{"formula": "wurtzite ZnO", "sg": "P63mc", "case": "N on O's site next to interstitial Zn, charge +2, spin 1/2, about C1 symmetry, nucleus: Zn with 3 O at 1.85 to 2.20 Å, 1 N at 1.97 Å and 2 Zn at 2.48 to 2.67 Å, 1.97 Å from the atom with the most spin", "xc": "r²SCAN on HSE06 geometries", "remark": "the sign means little, as η is near 1", "C_Q(⁶⁷Zn) [MHz]": 36.8}